Within PBEsol, Fe3Pt3Sb2As (space group P-6) (remark: doubtful: it includes the strain energy of another functional's geometry) is found to have a FePtAs–FePtSb mixing energy (P-62m endmembers as reference) of 7.458 meV per atom.
Fe3Pt3SbAs2 (space group P-62m) was studied in PBE (remark: doubtful: the cell and its end members may not have kept one structure), where its FePtAs–FePtSb mixing energy (P-62m endmembers as reference) equals 11.36 meV per atom.